GGA-PBEsol predicts that rhombohedral Mn5Al8 (remark: doubtful: the cells may be in different spin or electronic states, so their differences needn't come from the stated change) has a spin polarisation in the vicinity of the Fermi level of -9.85 % and a maximum spin magnetic moment on a single atom of 0.862 μ_B.

rVV10 predicts that Mo3Se2S2Te2 [Cm] has a formation enthalpy of -0.55 eV per atom.

optPBE-vdW gives an Al_Si center in LaPdSi [P6_3/mmc] (1 out of 8) a substitution energy E_sub of 0.49 eV.

r2SCAN meta-GGA predicts that the (001) surface of KLiCu2Cl4 [I222] (4.0 Å film) has a surface energy per unit area of 0.14 J m⁻².

PET-MAD-S 1.6 (machine-learned potential) gives ZrNb2MoN4 [P3m1] (remark: without LO-TO splitting) an ω_max(Γ) of 668 1/cm.

HSE06 hybrid DFT predicts that Pb4CdTe5 [C2/m] has a minimum atomic pair distance r_min of 3.086 Å.

optPBE-vdW gives a (10-10)-oriented YNiSn surface [P-62m] (d_slab = 18.7 Å) (remark: doubtful: it includes the strain energy of another functional's geometry) a surface energy per unit area of 1.42 J m⁻².

HSE06 hybrid DFT predicts that the (100) surface of MgIn2Ga2 [P4/mbm] (3.6 Å film) has a mean density of states in a window of roughly ±0.2 eV centred on EF of 0.267 states/eV per atom.

r2SCAN meta-GGA predicts that a neutral Ba interstitial in Ba3YFe2O9 [P-3m1] (30-atom cell) has a greatest distance moved by any host atom of 0.771 Å.

GGA-PBEsol gives Al3GaBP5 [Cm] a bulk elastic modulus of 95 GPa.

r2SCAN meta-GGA predicts that a neutral Co-on-Al antisite (next to 9 Al and 3 Co) in CoCu2Al3 [P3m1] (54-atom cell, from the pure elements) has a defect formation enthalpy ΔHf of 0.10 eV.

LAK gives V5RhSi2 [P-4m2] a mean density of states in a window of roughly ±0.4 eV centred on EF of 0.614 states/eV per atom.

HSE06 hybrid DFT predicts that a (0 1 0)-oriented BaZnO2 surface [Pna2_1] (d_slab = 11.0 Å) has a theoretical Eg^dir of 3.531 eV.

r2SCAN meta-GGA gives a Pt_Fe center in CsCl-type FeAl (dopant: Pt, 25%) (remark: doubtful: the cells may be in different spin or electronic states, so their differences needn't come from the stated change) a unit cell dimension a of 2.967 Å, an average bond length at the dopant site (8 nearest neighbors) of 2.569 Å and a relative change in mean atomic volume of 12.81 %.

GGA-PBEsol gives Y4InSe3 [I4/mmm] a mean density of states in a window of roughly ±0.4 eV centred on EF of 0.308 states/eV per atom, a modulus of rigidity (Hill average) of 41.41 GPa, a polycrystalline Young's modulus (Hill) of 104.8 GPa, a single-crystal elastic constant C11 of 183.9 GPa, a single-crystal elastic constant C12 of 20.80 GPa and a single-crystal elastic constant C13 of 18.37 GPa.

SevenNet-0 (machine-learned potential) predicts that Mg3Y3PdAgAl [P-6] has an average volume per atom of 23.1 Å^3/atom.

BEEF-vdW gives a v_Ga (q = 0) center (site 3 of 3) in Sr2PtZn3Ga4 [P-4m2] (supercell size: 30 atoms, reference: pure elements) (remark: doubtful: it includes the strain energy of another functional's geometry) a defect formation enthalpy ΔHf of 0.85 eV.

DFT-LDA gives a (1 0 0)-oriented In3Al2P5 surface [C2/m] (d_slab = 16.2 Å) a vacuum work function of 4.86 eV.

vdW-DF-cx predicts that a (1 0 0)-oriented rutile CrO2 surface [P4_2/mnm] (d_slab = 8.8 Å) has a magnetic moment per atom of 0.67 Bohr magnetons per atom.

TPSSh predicts that a Hf_i (q = 0) center in MgY2HfO6 [R3] (supercell size: 40 atoms) has a theoretical widest band gap in the vicinity of the Fermi level of 3.757 eV and a theoretical energy gap between occupied and unoccupied states of 0.938 eV.

WC predicts that MnFeSi2 [Fm-3m] has a mean density of states in a window of roughly ±0.4 eV centred on EF of 0.747 states/eV per atom.

DFT-LDA gives In3Al2PAs4 [Imm2] an effective mass of electrons of 0.04 m0.

HSE06 hybrid DFT gives a Hg_i (q = 0) center in HgZnSe2 [P3m1] (supercell size: 48 atoms, reference: pure elements) (remark: doubtful: it includes the strain energy of another functional's geometry) a defect formation enthalpy ΔHf of 1.85 eV.

DFT-LDA gives a v_Ag (q = 0) center (next to 8 Ag and 4 Al) in Ag3Al [C2/c] (Ag-rich case, periodic cell with 32 atoms) (remark: doubtful: it includes the strain energy of another functional's geometry) a defect formation enthalpy ΔHf of 1.12 eV.

optB88-vdW predicts that a (0 1 0)-oriented WGeAs surface [C2/m] (d_slab = 9.8 Å) (remark: doubtful: it includes the strain energy of another functional's geometry) has a surface energy per unit area of 1.75 J m⁻².

r2SCAN meta-GGA gives the (110) surface of Ti2RuNiSb2 [I-42d] (6.3 Å film) an electron affinity (EA) of 4.14 eV.

r2SCAN meta-GGA gives a (0 1 0)-oriented Mg2Rh3Si surface [Cmmm] (d_slab = 19.0 Å) a theoretical E_gap of 0.00 eV.

r2SCAN meta-GGA predicts that a (10-10)-oriented TiTaAl surface [P6_3/mmc] (d_slab = 15.8 Å) has a vacuum work function of 3.95 eV.

HSE12s predicts that a (1 0 0)-oriented In5As2Sb3 surface [C2/m] (d_slab = 11.9 Å) has a vacuum work function of 4.44 eV.

HISS gives a (1 0 0)-oriented YAgS2 surface [P2/m] (d_slab = 6.5 Å) a theoretical Eg^dir of 3.448 eV.

r2SCAN meta-GGA gives a v_Ga (q = 0) center in Ti2Rh2Ni2GaAl [P-4m2] (supercell size: 32 atoms) a mean density of states in a window of roughly ±0.4 eV centred on EF of 0.769 states/eV per atom.

SevenNet-0 (machine-learned potential) predicts that Sr4NiPd3Se8 [C2/m] has a formation enthalpy of -1.14 eV per atom.